formula & symmetry & functional & volume [Å³/atom] \\
\hline
ScRhPdAl & F4̄3m, #216 & r2SCAN meta-GGA & 15.4 \\
C₃₂H₂₈F₆N₈O₄Zn & P1̄, #2 & r2SCAN+rVV10 & 9.7 \\